Computed values

Task: estimate the r2SCAN meta-GGA result for PdPtGeSi (Pmc21).
Answer: energy of formation -0.51 eV per atom

Task: estimate the r2SCAN meta-GGA result for H4FeO2Br2 (C2/m) (remark: doubtful: the run may have ended in a false, metastable or unconverged electronic or spin state).
Answer: mean electron mass 2.45 electron masses

Task: estimate the r²SCAN+D4 result for In3GaSb4 (Pmm2).
Answer: energy of formation -0.21 eV per atom

Task: estimate the SCAN+rVV10 result for LaAgCuAl3 (P-6m2) (remark: doubtful: it includes the strain energy of another functional's geometry).
Answer: energy of formation -0.49 eV per atom

Task: estimate the r2SCAN meta-GGA result for rhombohedral BaB₂GeO₆ (R3̄, No. 148).
Answer: mean electron mass 1.20 electron masses

Task: estimate the optB88-vdW result for rhombohedral MgHg₃Te₄ (R3m, No. 160) (remark: doubtful: the cell isn't fully relaxed).
Answer: energy of formation -0.28 eV per atom

Task: estimate the HISS result for tetragonal In₄AlPAs₄ (I4̄m2, No. 119).
Answer: theoretical band gap 1.34 eV

Q: What does r2SCAN meta-GGA give for monoclinic AgTlO₂ (C2/m, No. 12)?
A: The volume is 16.3 Å³ per atom.

Task: estimate the CHGNet 0.3.0 (machine-learned potential) result for monoclinic PtAu₂ (C2/m, No. 12) (uniaxially strained by +2.4% along [100]).
Answer: volume 17.3 Å³ per atom

Q: What does OFR2 give for SrGeP (P4/nmm)?
A: The density of states within about 0.2 eV of the Fermi level is 0.299 states/eV per atom.

Q: What does LDA (VWN) give for MnGaSn (I4mm)?
A: The density of states within about 0.4 eV of the Fermi level is 0.734 states/eV per atom and the largest spin moment on one atom is 3.114 μB.

Q: What does DFT (PBEsol) give for trigonal La₃O₂S (P3̄m1, No. 164)?
A: The elastic constant C33 is 176.8 GPa, the elastic constant C44 is 79.57 GPa, the Drude plasma energy (mean over directions) is 4.365 eV, the Drude plasma energy (in the basal plane) is 4.061 eV, the Drude plasma energy (along c) is 4.917 eV and the resistivity times mean free path, ρλ (mean over directions) is 16.29 10⁻¹⁶ Ω m².